Calculated properties

HSE06 gives a two-dimensional (2D) nanosheet of SnGeBi<sub>4</sub>Te<sub>8</sub> a CBM depth below vacuum of 4.16 eV.
r²SCAN predicts that rhombohedral Al<sub>2</sub>B<sub>3</sub>N<sub>5</sub> (#160) has a unit cell dimension a of 2.789 Å, a c lattice constant of 34.22 Å, a volumetric mass density of 3.380 g cm⁻³ and a mean nearest-neighbor separation of 1.621 Å.